Simulation summary

rhombohedral CaPdAgZn intermetallic (space group R3m), copper on the palladium site, 1 of 8 replaced | r²SCAN+SOC | density of states within about 0.4 eV of the Fermi level 0.383 states/eV per atom
tetragonal V₅Mo₄Rh intermetallic (space group P4/mmm) | r²SCAN+SOC | calculated band gap 0.0 eV
hexagonal WMoRu₃Co₃ intermetallic (space group P6̄m2), iron on the ruthenium site, 1 of 9 replaced | SG4 | density of states within about 0.4 eV of the Fermi level 0.985 states/eV per atom
tetragonal iron cobalt nickel sulfide (FeCoNi₄S₈) (space group I4̄m2), neutral antisite cobalt on the nickel sublattice, 28-atom host supercell | DFT (r2SCAN) | mean outward shift of the defect site's first shell of neighbours -0.029 Å | largest shift of a host atom 0.035 Å
tetragonal rubidium lithium cadmium telluride (RbLiCdTe₂) (space group I4̄m2) | MS2 | calculated band gap 1.8 eV
tetragonal TiW₂ intermetallic (space group I4/mmm), (001)-oriented surface, d_slab = 9.5 Å | DFT (r2SCAN) | mean distance to the nearest neighbour 2.639 Å | distance between the film's outermost nuclei 7.441 Å | shortest distance between two atoms 2.618 Å
Y3Pd2Al7 (space group R-3m), In substituting for Pd, 1 in 8 | SG4 | density of states within about 0.4 eV of the Fermi level 0.459 states/eV per atom
orthorhombic magnesium zinc tin oxide (Mg₂ZnSn₅O₈) (space group Pmm2) | RS-DDH | calculated band gap 2.0 eV
A15 RhNb₃ | HSE12s | density of states within about 0.4 eV of the Fermi level 0.546 states/eV per atom
monoclinic Ca₂Mg₁₀AlGa₃ intermetallic (space group C2) | hybrid DFT (HSE06) | volume 23 Å³ per atom
monoclinic MoTa₃As₄P₄ (space group Cm) | hybrid DFT (HSE06) | density of states within about 0.4 eV of the Fermi level 0.213 states/eV per atom
calcium gold silicide (CaAu₂Si₂), thin film exposing the (100) face, with a thickness of about 11 Å | PBEsol+D3 | work function 4.3 eV
monoclinic Ca₂Ag₃In₂ intermetallic (space group C2/m), (100)-oriented surface, d_slab = 15.3 Å | rMS-RPBEl | work function 3.2 eV
hexagonal Mg₂NiAl₃ intermetallic (space group P6₃/mmc) | MS-B86bl | density of states within about 0.4 eV of the Fermi level 0.318 states/eV per atom
Zn3Se2Te (space group P63mc) | DFT (r2SCAN) | lattice constant a 4.108 Å | lattice constant c 20.24 Å | density 5.408 g/cm³ | mean distance to the nearest neighbour 2.484 Å | shortest distance between two atoms 2.450 Å
LaY2Cu (space group P4/mmm) | DFT (PBEsol) | density of states within about 0.2 eV of the Fermi level 1.371 states/eV per atom | mean Fermi velocity 2.790 10⁵ m/s | shear modulus (Hill average) 24.39 GPa | Young's modulus (Hill average) 62.23 GPa | elastic constant C11 84.01 GPa | elastic constant C12 30.78 GPa